Computed values

With rev-vdW-DF2//r2SCAN+rVV10, we obtain for the etch step Cl2(g) → Cl (on 1 Al) + Cl (on 1 O) (Cl2 breaking its Cl-Cl bond) on α-Al2O3 (1-102) surface without adsorbates (1.22 nm² cell) (remark: not checked against measurements; a lower path may exist) an activation barrier relative to the adsorbed reactants of 0.44 eV, a relative TS energy (separated reactants = 0) of -0.33 eV and an Ea,rev of 0.14 eV.
Calculations on the O_i–P_Si pair in β-Si3N4 (net spin 1 μB at charge 0 and 0 μB at charge -1) with r²SCAN (remark: it has rearranged away from the named sites; this method missed its lab check) yield an E(-1/0) - E_VBM of 1.08 eV and an E_CBM - E(-1/0) of 3.91 eV.
Calculations on the Lu_Hf–F_O pair in m-HfO2 (in its lowest form at each charge) with DD-r2SCAN (remark: the supercell may bias an open shell's anisotropy; not checked against measurements) yield a lowest principal value of the force dipole tensor at defect charge q = -1, Fermi level at the top of the valence band (positive when it dilates the crystal) of 5.8 eV, a second-largest principal value of the elastic dipole tensor Pij at q = -1 with the Fermi level at the valence band edge (positive sign for expansion) of 7.9 eV and a largest eigenvalue of the defect force-dipole tensor at charge -1, with the Fermi level at the valence band edge (positive when the defect expands the lattice) of 13.9 eV.
With harmonic transition-state theory on RPBE//rev-vdW-DF2, we obtain for the elementary step Al(CH3)2F* → Al(CH3)2* + F* at the Al/Ru-terminated (110) surface of RuAl a log10(k1/s⁻¹), forward step, T = 200 °C of 5.7, a log10(k1/s⁻¹), forward step, T = 300 °C of 7.0, a log10(k1/s⁻¹), forward step, T = 400 °C of 8.0, a lg(k_rev/s⁻¹) at 300 °C, site-normalised, unit coverages of 11.1 and a log10 of the reactive sticking coefficient at 300 °C of -4.4.
Calculations on an O atom (bonded to C, and to Ta of the surface; one of 2 alike) of intact adsorbed CO2 on structurally distorted (100)-oriented cubic TaN with a bare surface (coverage 0.65 per nm²) with PBEsol ΔSCF on r2SCAN+rVV10 geometries (remark: its lab check passed, but had no case like this; the thin slab distorts; the surface is metastable, as it has a lower form; the slab is probably too thin, so it may be 0.4 eV off; a bond of the surface opens) yield an O 1s core-level binding energy relative to EF (calibrated against one experimental peak) of 531.24 eV.
Calculations on Sn on Ni's site in NiSi2 (Fm-3m) with r²SCAN (remark: not checked against measurements) yield a dissolution energy of Sn with elemental bulk Sn and Ni as reference states of 5.75 eV.
With RPBE ΔSCF on r2SCAN+rVV10 geometries, we obtain for a surface Al atom (bonded to 9 Al, and to N of the adsorbate; 0.1 Å above the adsorbate-free surface's top heavy atom; one of 2 alike) beside reacted NO (split into N (on Al) and O (on Al)) on bare Al(111) slab (coverage 0.91 per nm²) (remark: its lab check passed, but had no case like this; other products may be lower) an Al 2p3/2 core-level binding energy relative to EF (calibrated against one experimental peak) of 72.70 eV and a XPS chemical shift of Al 2p3/2 from the substrate component of 0.05 eV.
With r2SCAN ΔSCF, we obtain for Al on Zr's site next to Ge on Zr's site in monoclinic ZrO2 (P21/c) (charge -1, atom: Ge with 5 O at 1.83 to 1.95 Å, part of the defect) (remark: such values missed their lab check) a Ge 2p core-level binding energy shift relative to substitutional Ge on the Zr site in charge state 0 of -0.10 eV, an initial-state contribution to the Ge 2p core-level shift relative to substitutional Ge on the Zr site in charge state 0 of -0.12 eV and a final-state contribution to the Ge 2p core-level shift relative to Ge on the Zr site in charge state 0 of 0.02 eV.
Calculations on solid Re(C9H18N)O3 (C9H18N has SMILES CC1(C)CCCC(C)(C)[N-]1) (molecular crystal, space group Pnma, 4 formula units per primitive cell) with rev-vdW-DF2 (remark: this method missed its lab check on differences between like compounds; probably too high, as the crystal has no thermal expansion or disorder) yield a solid-to-vapor entropy change at 1 bar and 298 K of 212 J/(mol K).
Calculations on SiHCl2(ads) on (Ni,Si)-terminated NiSi(111) with CH2CHCH2(ads) already present at 1.7 nm⁻² (1.16 nm² cell) with r2SCAN+rVV10//rev-vdW-DF2 (remark: the same calculation in rev-vdW-DF2 missed its lab check on clean surfaces) yield a formation energy E_f with respect to gaseous HCl, SiH4 and H2 of -2.86 eV and a change in adsorption energy relative to the clean surface (positive = weaker binding) of -0.05 eV.
With PBEsol on HSE06 geometries, we obtain for a Tc_In center in c-In2O3 (charge +3, spin 1/2, on the In site with 6 O at a mean 2.19 Å, about C2 symmetry, nucleus: In with 5 O at 2.08 to 2.20 Å, 3.48 Å from the atom with the most spin, mean of 2 alike) (remark: the isotropic part lacks core polarization) an isotropic hyperfine coupling constant a_iso for ¹¹⁵In of 26.4 MHz and a ¹¹⁵In dipolar hyperfine coupling T (A∥ = A_iso + 2T) of 0.71 MHz.
Calculations on an O atom (bonded to 4 Zn; 2.79 Å from the defect) at interstitial H (charge -1; as H on metal; nearest metals Zn at 1.7 Å, Ga at 1.7 Å, Zn at 2.7 Å, Zn at 3.0 Å and Zn at 3.1 Å) in amorphous Ga-Zn oxide (Ga:Zn = 1:2) with LAK on r2SCAN geometries (remark: such values missed their lab check; a learned potential made the glass; usually not the lowest form at this charge) yield an oxygen-17 quadrupolar coupling C_Q of -1.09 MHz.
With ωB97M-V//r2SCAN+rVV10, we obtain for the ligand transfer O* + Htfac → O-H* + tfac* (tfac = trifluoroacetylacetonate), which hands tfac to a top Ti atom (originally bonded to 5 O) on pristine rutile TiO2(110) (1.15 nm² cell) (remark: not checked against measurements; sensitive to the slab's thickness) a ΔE_ads before reaction (negative if bound) of -1.59 eV and a reaction energy relative to the separated reactants of -2.33 eV.
With r2SCAN+rVV10, we obtain for single-layer SnS-type PbSnTe2 with upper Sn/Te and lower Pb/Te atoms (lowest form kept from a search in a 2×2 cell, on the polar form's lattice, space group Pm) (remark: not checked against measurements; only roughly relaxed, and may have returned to the polar or another known form) a relative energy E_rel with the polar configuration as reference of 0.00 meV per 4-atom cell, a magnitude of the electrostatic potential step across it of 0.35 V and a thickness between the outermost atomic planes of 3.15 Å.
Calculations on the gas-phase ReF6···AlH3 adduct formed prior to ligand exchange to ReHF5 and AlH2F (doublet) with ωB97M-V//ωB97X-D3(BJ) (remark: not checked against measurements; strong spin-orbit coupling is left out) yield a ΔH(298 K) relative to separated reactants of -22.9 kJ/mol.
With LAK on r2SCAN geometries, we obtain for an O atom (bonded to 2 Ga and 1 Zn; 3.85 Å from the defect) at an O vacancy with one H 2.9 Å away (charge -1; as H on metal; the missing O was bonded to 1 In, 1 Ga and 2 Zn; the metals nearest to the vacant site are Ga at 1.7 Å, In at 1.9 Å, Zn at 2.2 Å, Zn at 2.3 Å and In at 3.6 Å) in amorphous mixed oxide of indium, gallium and zinc in the atomic proportions 3:2:1 (remark: such values missed their lab check; a learned potential made the glass; it may ionize in a larger cell; metals trap two of the electrons, and in HSE06 such forms are almost never as stable as charge +1) an oxygen-17 quadrupolar coupling C_Q of 5.40 MHz.
Calculations on the reaction of H2O2 with Sn(OH)–OSnOH (model compound for SnO) in water that cleaves the Sn–O linkage but not the reagent's O–O bond (3 further explicit waters, etchant at 1 mol/L, a path on which the metal first binds the new group) with PBE0-D3(BJ)/SMD//B3LYP-D4 (remark: this method missed its lab check; the change with temperature is unreliable; the metal has fewer neighbors than in many solids, so may react far more easily than its film; the metal may hold too few waters; ωB97M-V's barriers on metals are below measured ones; forms with a further bridge, which can be much lower, were left out) yield a decadic logarithm of the Eyring–Polanyi rate per bond in s⁻¹ at 80 °C with etchant at 1 mol dm⁻³ of 7.3.
With r2SCAN with semicore states, we obtain for an O atom (bonded to 1 Ga and 3 Zn at 1.93 to 2.09 Å) in a-GaZnO (Ga:Zn = 2:1) (defect-free, quenched sample 8) (remark: such values missed their lab check; a learned potential made the glass) an oxygen-17 quadrupolar coupling C_Q of -1.41 MHz.
With r2SCAN+rVV10, we obtain for rutile TiO2 with 4 interstitial H and 1 Ti vacancy in 16 formula units (lowest arrangement found, stress-free, space group P1) (remark: not checked against measurements; the rutile cell can't hold a distortion that may lower it) a shortest bond distance involving hydrogen of 0.974 Å and a H-site ECoN of 1.
Calculations on the reaction Rh(MeCp)(chd)* + O* → Rh(cyclo[CH2CHCHCHCHCH])(MeCp)* + OH* on Rh(100) (chd: 1,3-cyclohexadiene) with RPBE//rev-vdW-DF2 (remark: an adsorbed state has a lower form, perhaps behind a barrier; a lower minimum lies just before the saddle) yield an activation energy relative to the separately adsorbed reactants of 0.11 eV.
With r²SCAN, we obtain for polar orthorhombic (Pca21) HfO2 with Gd on 6.25% of the cation sites and compensating vacancies on 1.56% of the O sites (clamped to the polar phase's (111) plane at +3% biaxial strain, in its own lowest orientation, one quasi-random Hf30Gd2O63 cell) (remark: not checked against measurements) a pseudocubic short-axis length of 5.124 Å, a middle pseudocubic lattice parameter of 5.133 Å and a longest pseudocubic axis of 5.338 Å.
Calculations on the aqueous oxidation of the Ge-Si bond of Ge(OH)2-Si on an edge of a ten-atom cage cut from silicon and capped with H, as on a (100) face, with Si elsewhere (a cluster model of SiGe) by peracetic acid (3 further explicit waters, etchant at 1 mol/L, multistep oxidation) with LC-ωPBE-D3(BJ)/SMD//B3LYP-D4 (remark: this method missed its lab check; ωB97M-V's barriers for Ge and SiGe are far above those from measured etch rates) yield a largest free energy barrier at 25 °C measured from the reactants or any preceding minimum of 101.0 kJ/mol and a decadic logarithm of the Eyring–Polanyi rate per bond in s⁻¹ at 25 °C with etchant at 1 mol dm⁻³ of -4.9.
Calculations on an In atom (bonded to 5 O; 3.84 Å from the defect) at an O vacancy (charge +2; the missing O was bonded to 3 In; nearest metals In at 2.2 Å, In at 2.5 Å, In at 3.1 Å, Ga at 3.5 Å and In at 3.5 Å) in amorphous mixed oxide of indium, gallium and zinc in the atomic proportions 3:1:1 with HSE06 on r2SCAN geometries (remark: such values missed their lab check, which had only other elements; a learned potential made the glass) yield a C_Q (e²qQ/h) of ¹¹⁵In of -266 MHz.
Calculations on In on Hf's site near the interface of amorphous HfO2 on amorphous InGaZn4O7 (1.1 Å into the amorphous HfO2 from interface 2, at a site bonded to 6 O) with TASK (remark: one site in one model; involves a charge at which the stack's own anions bond to each other; not converged with the cell's size; the same calculation in HSE06 missed its lab check) yield a +1/-1 CTL referenced to the VBM of amorphous InGaZn4O7 of 0.50 eV.
Calculations on ZnTe (F-43m) with I on 3.12% of the Te sites (5.6×10²⁰ cm⁻³) (periodic array of neutral dopants, at the undoped r2SCAN+rVV10 lattice, no spin-orbit coupling) with TASK on r2SCAN geometries (remark: not checked against measurements) yield an energy separation of the L valley from the lowest conduction band minimum in the undoped crystal of 0.259 eV and a doping-induced change in the conduction valley offset EL − Ec of 0.018 eV.
With HSE06 on r2SCAN geometries, we obtain for a Ga atom (bonded to 4 O; 2.83 Å from the defect) at an O vacancy holding one H (charge +1; as H on metal; the missing O was bonded to 3 In; nearest metals In at 2.2 Å, In at 2.5 Å, In at 2.6 Å, In at 2.8 Å and Ga at 3.0 Å) in a-InGaO (In:Ga = 3:1) (remark: such values missed their lab check; a learned potential made the glass) a NQCC C_Q for Ga-71 of -8.2 MHz.
Calculations on AlAs (space group F-43m) doped with 3.4×10²⁰ cm⁻³ Zn occupying 1.56% of the Al sublattice (periodic array of neutral dopants, at the undoped r2SCAN lattice, no spin-orbit coupling) with r²SCAN (remark: not checked against measurements) yield an energy difference between the valence band edge and the Fermi level (Ev − EF) of 0.087 eV and a conduction band edge energy measured from the Fermi level of 1.846 eV.
With PBEsol on HSE06+D3(BJ) geometries, we obtain for an O vacancy (charge +2; 5.2 Å into the amorphous HfO2 from the interface; nearest its centre are O at 1.9 Å, O at 2.0 Å and O at 2.3 Å) in a stack of 1L WS2 covered by amorphous HfO2 (remark: atoms' shifts narrowly missed their lab check; one small model of the interface; includes a wider rearrangement of the stack) a defect-induced initial-state O 1s CLS of a single atom at 1.9 Å from the centre of the defect of -0.23 eV, a defect-induced initial-state O 1s CLS of a single atom at 2.0 Å from the centre of the defect of 0.31 eV, a defect-induced initial-state O 1s CLS of a single atom at 2.3 Å from the centre of the defect of 0.73 eV, a defect-induced initial-state Hf 4f CLS of a single atom at 2.3 Å from the centre of the defect of 0.19 eV, a defect-induced initial-state O 1s CLS of a single atom at 2.4 Å from the centre of the defect of 0.93 eV and an initial-state Hf 4f core-electron binding energy shift (ΔCEBE) induced by the defect on one atom lying 2.5 Å from its centre, the lower in value of 2 classes at that radius of 0.57 eV.
With RPBE at r2SCAN's lattice, we obtain for Al on La's site next to Al on La's site in hexagonal La2O3 (P-3m1) (charge 0, Ci but nearly C2h symmetry) an average distance between the other aluminum atom of the defect pair and 3 neighboring oxygen atoms of 1.795 Å and a mean Al–O distance (one Al of the defect pair to 3 O neighbours) of 1.795 Å.
With r2SCAN+rVV10//rev-vdW-DF2, we obtain for the elementary step SiH3CH3* → CH3* + SiH3* on CoSi(100) (Co/Si termination) precovered with 8.5 Cl per nm² (1.17 nm² cell) (remark: not checked against measurements; the surface itself rearranges; the slab's lower magnetic state isn't used) a reaction energy with each species adsorbed separately of 1.22 eV.
Calculations on the etch step (*Ge)2(*GeF)SiF + F2(g) → (*Ge)(*GeF)SiF2 + *GeF (F2 breaking the Si-Ge back bond) on Si0.5Ge0.5(100)-(2×1), with one F on each dimer atom (at the Si that starts bonded to F at 1.59, Ge at 2.38, Ge at 2.38 and Ge at 2.46 Å, whose 2.38 Å bond breaks, 1.22 nm² cell) with rev-vdW-DF2//r2SCAN+rVV10 (remark: not checked against measurements; one random arrangement of the alloy) yield a product energy relative to the separated reactants of -6.28 eV.
With HSE06, we obtain for near-interface Si_Hf in an a-HfO2/a-In3GaZn2O8 stack (2.5 Å into the amorphous HfO2 from interface 1, at a site bonded to 8 O) (remark: one site in one model; this method missed its lab check) an isotropic hyperfine coupling constant A_iso of the 17O nucleus with the most spin density, charge state +1 of -86.7 MHz.